Computed values

HSE predicts that substitutional P on the O site (P<sub>O</sub>) (site 5 of 6) in Cu<sub>3</sub>K<sub>2</sub>O<sub>12</sub>Se<sub>4</sub> in #2 (site fraction 1/24) has a calculated gap between the highest occupied and lowest unoccupied levels of 1.908 eV, a total magnetization of the cell of 7 μB and a max. atomic spin moment m<sub>s</sub> of 0.792 μB.
PBEsol+U+SOC predicts that zinc-blende HgSe in #216 has a calculated gap between the highest occupied and lowest unoccupied levels of 0.000 eV.
LDA predicts that Cu<sub>3</sub>Ga<sub>3</sub>Se<sub>2</sub>Te<sub>4</sub> in #9 has a calculated gap between the highest occupied and lowest unoccupied levels of 0.084 eV.
HSE predicts that B substituting for C (site 1 of 3) in Ag2CO3 in P-6 (1 in 6) has a calculated gap between the highest occupied and lowest unoccupied levels of 0.184 eV and a max. atomic spin moment m<sub>s</sub> of 0.141 μB.
mBEEF gives substitutional Sb on the Te site (Sb<sub>Te</sub>) (next to 3 Al) in AlGa<sub>3</sub>Se<sub>3</sub>Te in #156 (site fraction 1/6) a calculated gap between the highest occupied and lowest unoccupied levels of 0.000 eV.
rVV10 predicts that substitutional Pb on the In site (Pb<sub>In</sub>) (site 5 of 6) in As<sub>2</sub>In<sub>6</sub>PSb<sub>3</sub> in #1 (site fraction 1/12) has a calculated gap between the highest occupied and lowest unoccupied levels of 0.000 eV.
r²SCAN+SOC predicts that Sb<sub>4</sub>Te<sub>3</sub> in #166 has a calculated gap between the highest occupied and lowest unoccupied levels of 0.090 eV.
sX-LDA gives Si substituting for W in WO3 in P4/nmm (1 in 8) a calculated gap between the highest occupied and lowest unoccupied levels of 1.065 eV, a total magnetization of the cell of 2 μB and a max. atomic spin moment m<sub>s</sub> of 1.483 μB.
HSE gives Ge<sub>8</sub>SiSn<sub>3</sub> in #8 a calculated gap between the highest occupied and lowest unoccupied levels of 0.079 eV.
LDA gives substitutional Se on the S site (Se<sub>S</sub>) in AsSY in #62 (site fraction 1/16) a calculated gap between the highest occupied and lowest unoccupied levels of 0.099 eV.
r²SCAN+rVV10 gives AlB6N4P3 in R3m a calculated gap between the highest occupied and lowest unoccupied levels of 0.000 eV.
LDA gives substitutional Ag on the Cd site (Ag<sub>Cd</sub>) (next to 1 S and 3 Te) in CdMgSTe in #160 (site fraction 1/8) a calculated gap between the highest occupied and lowest unoccupied levels of 0.000 eV.